| Crystal | Space group | System | Functional | Remark | Surface energy [J/m2] |
|---|---|---|---|---|---|
| Pb4O2SBr2(010) slab | C2/m | 6.1 Å thick | PBEsol | - | 0.47 |
| Cu5In | P-62m | (10-10) surface, 15.9 Å film | HSE06 | doubtful: it includes the strain energy of another functional's geometry | 1.41 |